Computed values

crystal, case, method, remark, result
amorphous In-Ga-Zn oxide (In:Ga:Zn = 2:1:2), "O atom (bonded to 2 Ga and 2 Zn; 3.45 Å from the defect) at an O vacancy (charge 0; the missing O was bonded to 1 In, 1 Ga and 1 Zn; nearest metals Ga at 1.7 Å, Zn at 1.8 Å, Zn at 2.6 Å, In at 2.9 Å and Ga at 3.7 Å)", HSE06 on r2SCAN geometries, such values missed their lab check; a learned potential made the glass, quadrupole coupling C_Q of ¹⁷O -2.65 MHz
In-Zn-O in the amorphous phase (In:Zn at. ratio 2:1), "O atom (bonded to 2 In and 2 Zn; 3.31 Å from the defect) at interstitial H (charge -1; as a hydroxyl; nearest metals Zn at 2.4 Å, In at 2.5 Å, Zn at 2.6 Å, In at 2.8 Å and In at 3.1 Å)", HSE06 on r2SCAN geometries, "such values missed their lab check; a learned potential made the glass; metals trap two of the electrons, and in HSE06 such forms are almost never as stable as charge +1; includes a lasting rearrangement of the glass", quadrupole coupling C_Q of ¹⁷O 2.47 MHz
amorphous Ga-Zn oxide (Ga:Zn = 1:5), "O atom (neighbours Ga at 1.84 Å (which has 4 O), Zn at 1.98 Å (4 O), Zn at 2.06 Å (4 O), Zn at 2.09 Å (4 O); 3.83 Å from the defect) at interstitial H (charge -1; as H on metal; nearest metals Zn at 1.6 Å, Zn at 1.7 Å, Ga at 3.3 Å, Zn at 3.4 Å and Zn at 3.5 Å)", LAK on r2SCAN geometries, such values missed their lab check; a learned potential made the glass; usually not the lowest form at this charge; includes a lasting rearrangement of the glass, quadrupole coupling C_Q of ¹⁷O -2.68 MHz; field-gradient asymmetry η 0.52
amorphous In-Ga-Zn-O (In:Ga:Zn = 2:1:3), "O atom (bonded to 1 In, 1 Ga and 2 Zn; 3.01 Å from the defect) at interstitial H (charge +1; as a hydroxyl; nearest metals In at 2.4 Å, Zn at 2.4 Å, Zn at 2.5 Å, Zn at 2.6 Å and Zn at 2.7 Å)", DFT-r2SCAN, such values missed their lab check; a learned potential made the glass, quadrupole coupling C_Q of ¹⁷O 2.33 MHz; field-gradient asymmetry η 0.05
amorphous In-Ga-Zn-O (In:Ga:Zn = 1:4:1), "O atom (bonded to 2 In and 2 Ga; 2.65 Å from the defect) at an O vacancy with one H 3.1 Å away (charge -1; as H on metal; the missing O was bonded to 3 Ga; the metals nearest to the vacant site are Ga at 1.6 Å, Ga at 2.3 Å, Ga at 2.6 Å, Ga at 3.0 Å and Zn at 3.2 Å)", HSE06 on r2SCAN geometries, "such values missed their lab check; a learned potential made the glass; it may ionize in a larger cell; metals trap two of the electrons, and in HSE06 such forms are almost never as stable as charge +1; includes a lasting rearrangement of the glass", quadrupole coupling C_Q of ¹⁷O 2.74 MHz
amorphous In-Zn oxide (In:Zn = 1:1), "O atom (bonded to 2 In and 2 Zn; 3.43 Å from the defect) at interstitial H (charge -1; as H on metal; nearest metals Zn at 1.7 Å, Zn at 1.7 Å, Zn at 2.1 Å, In at 3.4 Å and Zn at 3.5 Å)", HSE06 on r2SCAN geometries, such values missed their lab check; a learned potential made the glass; usually not the lowest form at this charge; includes a lasting rearrangement of the glass, quadrupole coupling C_Q of ¹⁷O -2.75 MHz
Ga-Zn-O in the amorphous phase (Ga:Zn at. ratio 2:1), "O atom (bonded to 1 Ga and 2 Zn; 2.99 Å from the defect) at an O vacancy holding one H (charge -1; as H on metal; the missing O was bonded to 2 Ga and 1 Zn; nearest metals Ga at 1.6 Å, Zn at 1.8 Å, Ga at 3.1 Å, Zn at 3.4 Å and Ga at 3.5 Å)", HSE06 on r2SCAN geometries, such values missed their lab check; a learned potential made the glass; metals trap two of the electrons, quadrupole coupling C_Q of ¹⁷O 5.20 MHz
amorphous In-Ga-Zn-O (In:Ga:Zn = 1:1:4), "O atom (bonded to 2 In and 2 Zn; 3.34 Å from the defect) at interstitial H (charge -1; as a hydroxyl; nearest metals Ga at 2.5 Å, Zn at 2.6 Å, Zn at 2.6 Å, Zn at 2.9 Å and Ga at 2.9 Å)", DFT-r2SCAN, "such values missed their lab check; a learned potential made the glass; it may ionize in a larger cell; metals trap two of the electrons, and in HSE06 such forms are almost never as stable as charge +1; the sign means little, as η is near 1", quadrupole coupling C_Q of ¹⁷O 2.06 MHz; field-gradient asymmetry η 0.90
Ga-Zn-O in the amorphous phase (Ga:Zn at. ratio 1:1), "O atom (bonded to 1 Ga and 2 Zn; 3.38 Å from the defect) at interstitial H (charge -1; as H on metal; nearest metals Ga at 1.6 Å, Ga at 2.5 Å, Zn at 2.7 Å, Ga at 2.8 Å and Zn at 3.0 Å)", HSE06 on r2SCAN geometries, such values missed their lab check; a learned potential made the glass; usually not the lowest form at this charge; includes a lasting rearrangement of the glass, quadrupole coupling C_Q of ¹⁷O 5.38 MHz
amorphous In-Ga-Zn-O (In:Ga:Zn = 2:3:1), "O atom (bonded to 1 In, 2 Ga and 1 Zn at 1.99 to 2.18 Å), defect-free, melt-quenched sample 7", r2SCAN with semicore states, such values missed their lab check; a learned potential made the glass, quadrupole coupling C_Q of ¹⁷O 3.53 MHz
amorphous In-Ga-Zn-O (In:Ga:Zn = 1:1:2), "O atom (bonded to 1 In and 2 Zn; 3.44 Å from the defect) at interstitial H (charge -1; as a hydroxyl; nearest metals Ga at 2.3 Å, Ga at 2.4 Å, In at 2.8 Å, In at 2.8 Å and Zn at 2.9 Å)", HSE06 on r2SCAN geometries, "such values missed their lab check; a learned potential made the glass; it may ionize in a larger cell; metals trap two of the electrons, and in HSE06 such forms are almost never as stable as charge +1; includes a lasting rearrangement of the glass", quadrupole coupling C_Q of ¹⁷O 4.60 MHz
amorphous In-Ga-Zn-O (In:Ga:Zn = 5:1:6), "O atom (bonded to 3 In at 2.03 to 2.22 Å), defect-free, melt-quenched sample 5", r2SCAN with semicore states, such values missed their lab check; a learned potential made the glass, quadrupole coupling C_Q of ¹⁷O 4.60 MHz
amorphous In-Ga oxide (In:Ga = 2:1), "O atom (bonded to 1 In and 2 Ga; 3.16 Å from the defect) at interstitial H (charge +1; as a hydroxyl; nearest metals In at 2.3 Å, In at 2.6 Å, In at 2.7 Å, In at 2.7 Å and Ga at 3.0 Å)", LAK on r2SCAN geometries, such values missed their lab check; a learned potential made the glass, quadrupole coupling C_Q of ¹⁷O -3.73 MHz
Ga-Zn-O in the amorphous phase (Ga:Zn at. ratio 1:2), "O atom (bonded to 1 Ga and 2 Zn; 2.55 Å from the defect) at an O vacancy holding one H (charge -1; as H on metal; the missing O was bonded to 3 Ga; nearest metals Ga at 1.5 Å, Ga at 1.9 Å, Ga at 2.0 Å, Zn at 2.5 Å and Zn at 3.4 Å)", LAK on r2SCAN geometries, "such values missed their lab check; a learned potential made the glass; it may ionize in a larger cell; metals trap two of the electrons, and in HSE06 such forms are almost never as stable as charge +1", quadrupole coupling C_Q of ¹⁷O 4.57 MHz
amorphous In-Ga-Zn-O (In:Ga:Zn = 1:2:1), "O atom (bonded to 2 Ga and 1 Zn; 3.55 Å from the defect) at interstitial H (charge -1; as H on metal; nearest metals Zn at 1.6 Å, Zn at 1.8 Å, Zn at 2.9 Å, In at 3.3 Å and Ga at 3.5 Å)", HSE06 on r2SCAN geometries, such values missed their lab check; a learned potential made the glass; usually not the lowest form at this charge; includes a lasting rearrangement of the glass, quadrupole coupling C_Q of ¹⁷O 4.08 MHz
amorphous In-Ga oxide (In:Ga = 1:5), "O atom (bonded to 3 Ga; 3.77 Å from the defect) at interstitial H (charge -1; as H on metal; nearest metals Ga at 1.5 Å, In at 2.5 Å, Ga at 2.8 Å, Ga at 2.9 Å and Ga at 3.2 Å)", DFT-r2SCAN, such values missed their lab check; a learned potential made the glass; usually not the lowest form at this charge, quadrupole coupling C_Q of ¹⁷O 5.67 MHz; field-gradient asymmetry η 0.54
In-Zn-O in the amorphous phase (In:Zn at. ratio 1:5), "O atom (bonded to 2 In and 2 Zn; 3.17 Å from the defect) at an O vacancy holding one H (charge +1; as H on metal; the missing O was bonded to 2 In and 2 Zn; nearest metals Zn at 2.0 Å, In at 2.2 Å, Zn at 2.3 Å, In at 2.4 Å and In at 2.8 Å)", LAK on r2SCAN geometries, such values missed their lab check; a learned potential made the glass, quadrupole coupling C_Q of ¹⁷O -2.33 MHz
In-Ga-O in the amorphous phase (In:Ga at. ratio 1:1), "O atom (bonded to 3 In and 1 Ga; 3.18 Å from the defect) at an O vacancy holding two H (charge 0; as two H on metals; the missing O was bonded to 2 In and 2 Ga; nearest metals Ga at 2.2 Å, Ga at 2.2 Å, In at 2.3 Å, In at 2.8 Å and In at 3.4 Å)", LAK on r2SCAN geometries, such values missed their lab check; a learned potential made the glass, quadrupole coupling C_Q of ¹⁷O 3.12 MHz
amorphous In-Ga-Zn-O (In:Ga:Zn = 3:2:1), "O atom (bonded to 3 In and 1 Zn; 3.62 Å from the defect) at an O vacancy (charge +2; the missing O was bonded to 1 In, 1 Ga and 1 Zn; nearest metals In at 2.2 Å, Ga at 2.5 Å, Zn at 2.7 Å, Zn at 2.7 Å and In at 3.5 Å)", HSE06 on r2SCAN geometries, such values missed their lab check; a learned potential made the glass, quadrupole coupling C_Q of ¹⁷O 4.00 MHz
amorphous In-Ga-Zn-O (In:Ga:Zn = 4:1:1), "O atom (bonded to 1 In, 1 Ga and 1 Zn at 1.82 to 2.10 Å), defect-free, melt-quenched sample 7", r2SCAN with semicore states, such values missed their lab check; a learned potential made the glass, quadrupole coupling C_Q of ¹⁷O 5.55 MHz
non-crystalline Ga2O3, "O atom (bonded to 3 Ga at 1.83 to 1.99 Å), defect-free, melt-quenched sample 7", r2SCAN with semicore states, such values missed their lab check; a learned potential made the glass, quadrupole coupling C_Q of ¹⁷O 6.06 MHz
amorphous In-Ga-Zn-O (In:Ga:Zn = 2:1:1), "O atom (bonded to 1 In and 3 Zn; 3.09 Å from the defect) at an O vacancy (charge +2; the missing O was bonded to 2 In, 1 Ga and 1 Zn; nearest metals In at 2.1 Å, Ga at 2.4 Å, In at 2.7 Å, Zn at 2.7 Å and In at 3.5 Å)", HSE06 on r2SCAN geometries, "such values missed their lab check; a learned potential made the glass; the sign means little, as η is near 1", quadrupole coupling C_Q of ¹⁷O 4.03 MHz
amorphous In-Ga-Zn-O (In:Ga:Zn = 3:1:2), "O atom (bonded to 2 In and 1 Ga; 2.70 Å from the defect) at an O vacancy holding two H (charge +2; as one H on metal and a hydroxyl; the missing O was bonded to 1 In and 2 Zn; nearest metals Zn at 1.9 Å, Zn at 2.0 Å, In at 2.1 Å, In at 3.3 Å and Ga at 3.4 Å)", LAK on r2SCAN geometries, such values missed their lab check; a learned potential made the glass, quadrupole coupling C_Q of ¹⁷O 5.24 MHz
amorphous In-Ga-Zn oxide (In:Ga:Zn = 3:1:1), "O atom (bonded to 2 In and 2 Zn; to 2 In and 1 Zn without the defect; 2.68 Å from the defect) at an O vacancy (charge +2; the missing O was bonded to 2 In and 2 Zn; nearest metals Zn at 2.1 Å, In at 2.2 Å, In at 2.4 Å, Zn at 3.1 Å and In at 3.8 Å)", HSE06 on r2SCAN geometries, such values missed their lab check; a learned potential made the glass, quadrupole coupling C_Q of ¹⁷O -1.54 MHz
amorphous In2O3, "O atom (bonded to 4 In; 3.27 Å from the defect) at an O vacancy (charge +2; the missing O was bonded to 4 In; nearest metals In at 2.1 Å, In at 2.1 Å, In at 2.6 Å, In at 3.0 Å and In at 3.5 Å)", LAK on r2SCAN geometries, such values missed their lab check; a learned potential made the glass, quadrupole coupling C_Q of ¹⁷O 2.19 MHz
amorphous In-Zn oxide (In:Zn = 1:3), "O atom (bonded to 4 Zn; 3.06 Å from the defect) at interstitial H (charge -1; as H on metal; nearest metals Zn at 1.6 Å, Zn at 1.7 Å, Zn at 2.7 Å, In at 2.9 Å and Zn at 3.2 Å)", LAK on r2SCAN geometries, "such values missed their lab check; a learned potential made the glass; usually not the lowest form at this charge; includes a lasting rearrangement of the glass; the sign means little, as η is near 1", quadrupole coupling C_Q of ¹⁷O 1.26 MHz
amorphous In-Ga-Zn-O (In:Ga:Zn = 10:1:1), "O atom (bonded to 2 In and 1 Ga at 1.89 to 2.19 Å), defect-free, melt-quenched sample 5", r2SCAN with semicore states, such values missed their lab check; a learned potential made the glass, quadrupole coupling C_Q of ¹⁷O 4.95 MHz
low-density non-crystalline InGaZnO4 (mass density 5.24 g/cm³), "O atom (neighbours Ga at 1.80 Å (which has 4 O), Zn at 1.96 Å (2 O), In at 2.07 Å (6 O); 2.76 Å from the defect) at an O vacancy with one H 2.4 Å away (charge -1; as H on metal; the missing O was bonded to 1 Ga and 2 Zn; the metals nearest to the vacant site are Zn at 1.5 Å, Ga at 1.6 Å, Zn at 1.6 Å, Zn at 3.5 Å and Ga at 3.6 Å)", DFT-r2SCAN, "such values missed their lab check; a learned potential made the glass; metals trap two of the electrons, and in HSE06 such forms are almost never as stable as charge +1", quadrupole coupling C_Q of ¹⁷O 5.01 MHz; field-gradient asymmetry η 0.62
amorphous In-Ga-Zn oxide (In:Ga:Zn = 1:3:2), "O atom (bonded to 1 In and 3 Zn; 2.87 Å from the defect) at an O vacancy holding two H (charge +2; as one H on metal and a hydroxyl; the missing O was bonded to 1 Ga and 3 Zn; nearest metals Zn at 1.8 Å, Zn at 1.9 Å, Ga at 2.2 Å, Zn at 2.9 Å and Ga at 3.3 Å)", DFT-r2SCAN, such values missed their lab check; a learned potential made the glass, quadrupole coupling C_Q of ¹⁷O 2.81 MHz; field-gradient asymmetry η 0.60
Ga-Zn-O in the amorphous phase (Ga:Zn at. ratio 5:1), "O atom (bonded to 3 Ga; 2.73 Å from the defect) at an O vacancy holding one H (charge +1; as H on metal; the missing O was bonded to 3 Ga; nearest metals Ga at 1.8 Å, Ga at 1.8 Å, Ga at 2.0 Å, Zn at 2.9 Å and Ga at 3.0 Å)", DFT-r2SCAN, such values missed their lab check; a learned potential made the glass, quadrupole coupling C_Q of ¹⁷O 4.28 MHz; field-gradient asymmetry η 0.58
amorphous In-Ga oxide (In:Ga = 1:2), "O atom (bonded to 1 In and 2 Ga; 2.79 Å from the defect) at an O vacancy (charge +2; the missing O was bonded to 1 In and 2 Ga; nearest metals Ga at 1.8 Å, In at 2.1 Å, Ga at 2.6 Å, Ga at 3.2 Å and In at 3.3 Å)", DFT-r2SCAN, such values missed their lab check; a learned potential made the glass; includes a lasting rearrangement of the glass, quadrupole coupling C_Q of ¹⁷O 5.48 MHz; field-gradient asymmetry η 0.67
amorphous In-Ga-Zn-O (In:Ga:Zn = 1:3:6), "O atom (bonded to 4 Zn; 2.71 Å from the defect) at an O vacancy holding two H (charge +2; as one H on metal and a hydroxyl; the missing O was bonded to 3 In and 1 Zn; nearest metals In at 2.2 Å, In at 2.4 Å, Zn at 2.5 Å, In at 3.1 Å and In at 3.2 Å)", LAK on r2SCAN geometries, such values missed their lab check; a learned potential made the glass, quadrupole coupling C_Q of ¹⁷O 2.41 MHz